First-principles data

## ordered NbW<sub>1.5</sub>Mo<sub>0.5</sub> in Cmmm, no. 65
r2SCAN results
electrons per atom (filled shells, Nb 4d): 4.3
band centre from the Fermi level (filled shells, Nb 4d): -2.36 eV
electrons per atom (filled shells, W 5d): 4.9
band centre from the Fermi level (filled shells, W 5d): -2.36 eV
electrons per atom (filled shells, Mo 4d): 5.2
band centre from the Fermi level (filled shells, Mo 4d): -2.66 eV

## V<sub>2</sub>O<sub>3</sub>F<sub>3</sub> in P1, no. 1
r2SCAN+U results
electrons per atom (filled shells, V 3d): 2.8
band centre from the valence band top (filled shells, V 3d): -4.12 eV
electrons per atom (filled shells, O 2p): 4.6
band centre from the valence band top (filled shells, O 2p): -3.50 eV
electrons per atom (filled shells, F 2p): 5.6
band centre from the valence band top (filled shells, F 2p): -4.51 eV

## CaPd5Si2 in Immm
r2SCAN results
electrons per atom (filled shells, Pd 4d): 9.3
band centre from the Fermi level (filled shells, Pd 4d): -3.54 eV
electrons per atom (filled shells, Si 3p): 2.8
band centre from the Fermi level (filled shells, Si 3p): -4.19 eV

## Heusler Ru<sub>2</sub>MnGa in Fm-3m, no. 225
r2SCAN results
electrons per atom (filled shells, Ru 4d): 7.4
band centre from the Fermi level (filled shells, Ru 4d): -2.49 eV
electrons per atom (filled shells, Mn 3d): 5.5
band centre from the Fermi level (filled shells, Mn 3d): -2.70 eV
electrons per atom (filled shells, Ga 4s): 1.1
band centre from the Fermi level (filled shells, Ga 4s): -7.24 eV

## CdMnTeO<sub>6</sub> in P-31c, no. 163
r2SCAN+U results
electrons per atom (filled shells, Te 5p): 1.2
band centre from the valence band top (filled shells, Te 5p): -5.25 eV
electrons per atom (filled shells, O 2p): 5.0
band centre from the valence band top (filled shells, O 2p): -2.54 eV

## hexagonal K2SiF6 in P63mc
r2SCAN results
electrons per atom (filled shells, K 3p): 6.0
band centre from the valence band top (filled shells, K 3p): -9.17 eV
electrons per atom (filled shells, Si 3p): 0.6
band centre from the valence band top (filled shells, Si 3p): -3.79 eV
electrons per atom (filled shells, F 2p): 5.7
band centre from the valence band top (filled shells, F 2p): -1.70 eV

## Bi3CuO6 in P21
r2SCAN+U results
electrons per atom (filled shells, O 2p): 5.0
band centre from the valence band top (filled shells, O 2p): -3.28 eV

## Sc6IrO12 in R-3
r2SCAN results
electrons per atom (filled shells, Sc 3d): 1.2
band centre from the valence band top (filled shells, Sc 3d): -2.93 eV
electrons per atom (filled shells, Ir 5d): 6.0
band centre from the valence band top (filled shells, Ir 5d): -4.97 eV
electrons per atom (filled shells, O 2p): 4.9
band centre from the valence band top (filled shells, O 2p): -2.56 eV